AlOs [Pm-3m, cubic], point defect Mo_Al, rich limits from the elemental reference phases or the onset of spontaneous vacancy formation, neglecting secondary compound phases by optB86b-vdW on r2SCAN geometries (remark: not checked against measurements) -> Mo impurity formation energy in the Os-rich limit, referenced to bulk Mo -0.24 eV, Mo impurity formation energy in the Al-rich limit, referenced to bulk Mo 0.50 eV
Ti3SiC2 [P63/mmc], Ta on Si's site by optB86b-vdW on r2SCAN geometries (remark: not checked against measurements) -> dissolution energy of Ta with elemental bulk Ta and Si as reference states 1.91 eV
B-diniobium pentoxide, point defect Cd_Nb by DD-RSH-CAM -> zero-phonon transition energy for electron capture by the q = -2 defect 2.62 eV, d_FC (electron capture, initial charge state -2) 2.08 eV, average phonon energy for electron capture in charge state -2 55 meV, lower bound on the HR factor for electron capture at charge -2 37.7, classical electron capture barrier ΔE_b (initial charge -2) 0.04 eV
2H-tungsten(IV) sulfide [P6_3/mmc, hexagonal], H_i–Nb_W pair, 2H polytype, experimental lattice constants, charge state 0 by r²SCAN -> S Bader charge averaged over 4 atoms located 2.3 Å from the center of the defect -0.70 e, W Bader charge averaged over 2 atoms located 2.4 Å from the center of the defect 1.44 e, average Bader charge of 2 S atoms 3.2 Å from the defect center (lower-valued of 2 types at that distance) -0.72 e, q_Bader(S) at 3.2 Å from the defect centre (mean of 2 atoms, higher-valued of 2 distinct sets there) -0.65 e, W Bader charge averaged over 2 atoms located 3.3 Å from the center of the defect 1.35 e, W Bader charge averaged over 2 atoms located 4.0 Å from the center of the defect 1.33 e
amorphous GeSe2 network, one Ne atom, at one cell's bottleneck, in a ring of 11 Ge and 11 Se atoms, centred 2.49 Å from the nearest atom of the undisturbed glass, closest contact Ne to Se 2.75 Å by transition-state theory on r2SCAN+rVV10 (remark: not checked against measurements; a learned potential made the glass; the top is approximate, as no saddle converged; uncertain by an order of magnitude or more; a real film may be far more permeable) -> decimal logarithm of the permeability P (mol m⁻¹ s⁻¹ Pa⁻¹) of that simulation cell in the dilute-gas limit at 25 °C -18.2, decimal logarithm of the permeability P (mol m⁻¹ s⁻¹ Pa⁻¹) of that simulation cell in the dilute-gas limit at 200 °C -16.5, decimal logarithm of the permeability P (mol m⁻¹ s⁻¹ Pa⁻¹) of that simulation cell in the dilute-gas limit at 400 °C -15.6
clean (10-10)-oriented GaN surface, reaction AsH3(g) → AsH2* + H* (dissociative adsorption; AsH2 goes to the Ga atom and H to the N atom) at two top atoms that face each other across a trough (bare Ga and bare N), cell cross-section 1.32 nm² parallel to the surface by r2SCAN+rVV10 -> ZPE(TS) − ZPE(adsorbed state) -0.07 eV, change in the transition-state energy on including ZPE, versus separated reactants 0.00 eV, ΔZPE_ads before reaction 0.07 eV, change in zero-point energy from the separated reactants to the product 0.13 eV
gaseous RhH(CH2CHCH2)(CH3)(CO)2 by ωB97X-D3(BJ) (remark: a species has a lower, rearranged form) -> electric dipole moment 1.67 D
polar o-Hf0.5Zr0.5O2 co-doped on the cation sublattice with Ba (6.25%) and Nb (12.5%), zero stress, one Hf13Zr13Nb4Ba2O64 SQS supercell, coherent switching path through the t-phase by GGA-PBEsol (remark: not checked against measurements) -> energy barrier to polarisation reversal, ΔE_b 35.1 meV per formula unit, ΔE(reversed − initial), same dopant site occupancy -20.2 meV per formula unit, spontaneous polarization P_s (half the switched charge along c) 53.3 μC cm⁻²